First-principles data

[DFT (PBE)] rhombohedral SnIn₃Au₂ [R3m], (112̄0) face, 7.0 Å thick film (remark: doubtful): density of states within about 0.2 eV of the Fermi energy = 0.544 states/eV per atom
[r2SCAN+rVV10] hexagonal AgCaAs [P6̄2m]: theoretical Eg = 0.0 eV
[optB88-vdW] monoclinic W₂S₃Se [Cm], 2D sheet, thickness 1 layer: cleavage energy = 0.5 J m-2
[DFT (PBEsol)] TaNbCN [P3m1], O substituting for C, 1 in 9: density of states within about 0.4 eV of the Fermi energy = 0.432 states/eV per atom